Calculations on InSnCu4 [No. 216] (in the InNbCu4 lattice) with MACE-MPA-0 (machine-learned potential) yield a lowest ω_opt(Γ) (< 0 if imaginary) of 76.90 cm-1. With DFT-HSE06, we obtain for Ba4SiGeS4Se4 [No. 6] (under uniaxial strain of -0.75% in the [010] direction) a calculated energy gap of 3.16 eV. With PET-OMat-S (machine-learned potential), we obtain for YScPd2 [No. 225] an incompressibility of 97 GPa. As measured, Se (P3121) has a band gap of 1.8 eV (298 K). With HSE06+D3(BJ), we obtain for Se [No. 152] a calculated energy gap of 1.33 eV. With DFT-PBEsol, we obtain for LuCdPO [No. 166] an E_form of -1.69 eV per atom. With PET-MAD-S 1.6 (machine-learned potential), we obtain for Ti4Ga3 [No. 191] a cell volume per atom of 15.5 A^3/atom. With DFT-HSE06, we obtain for Mg2Zn3S3Te2 [No. 160] (+2% [1-100] uniaxial strain, lateral dimensions fixed) a lowest ω_opt(Γ) (< 0 if imaginary) of 30.23 cm-1. Calculations on FeV [Pm-3m] (-3% biaxial strain in the (001) plane, other dimensions held) with DFT (LDA) (remark: without LO-TO splitting) yield an ω_max(Γ) of 224 cm-1.